Computed values

| Crystal | Symmetry | System | Theory | Remark | Result |
|---|---|---|---|---|---|
| Fr₂TeCl₆ | Fm-3m, #225 | - | DFT-HSE06 | - | unit cell dimension a 10.88 angstrom; ρ_calc 4.061 g/cm³; average nearest-neighbor distance 2.831 angstrom; average distance d_avg from Fr to the 12 nearest atoms 3.849 angstrom |
| AlCr₆P | Pm-3, #200 | neutral Cr on the Al site, periodic cell with 32 atoms | BEEF-vdW | - | density of states within about 0.4 eV of the Fermi energy 0.831 states/eV per atom |
| GaTi₅Si₂ | I4/mcm, #140 | neutral missing Ga atom, 32 atoms per supercell, pure elements as reference | optB88-vdW | doubtful: it includes the strain energy of another functional's geometry | E_form 3.54 eV |
| Mg6SiO8 | Fm-3m | Au substituting for Mg, 1 in 12 | DFT (LDA) | doubtful | cell spin magnetic moment 0.499 μB; largest atomic spin magnetic moment 0.250 μB |
| ZnCu₅Au₄ | - | (100) thin film, ≈13-Å-thick layer, indices in the ordered crystal's lattice basis | WC | - | work function Φ 4.71 eV |
| D022 niobium trialuminide | - | - | HSE12 | - | density of states within about 0.4 eV of the Fermi energy 0.105 states/eV per atom |
| CuMnZrS4 | Imma | N substituting for S (next to 1 Cu, 1 Mn and 2 Zr), 1 in 16 | DFT-HSE06 | doubtful: it includes the strain energy of another functional's geometry | substitution energy E_sub 1.79 eV |
| SnPbPo₂ | R-3m, #166 | (10-10) facet, film thickness 8.0 Å | HISS | - | theoretical bandgap 0.96 eV |
| LaFe2PN | Cmcm | (100) surface, 3.7 Å film | SOGGA | - | work function Φ 3.35 eV |
| Au₂CaSi₂ | I4/mmm, #139 | neutral missing Ca atom, periodic cell with 25 atoms | DFT-r2SCAN | - | density of states within about 0.4 eV of the Fermi energy 0.339 states/eV per atom |
| Y5Ru4Ni | P4/mmm | (110) surface, 4.8 Å film | DFT-HSE06 | doubtful | density of states within about 0.2 eV of the Fermi energy 0.475 states/eV per atom |
| BaYBi | I4/mmm | (100) surface, 9.8 Å film | DFT-r2SCAN | - | average nearest-neighbor distance 3.407 angstrom; height difference between the highest and lowest nuclei in the film 8.073 angstrom; shortest interatomic distance d_min 3.259 angstrom |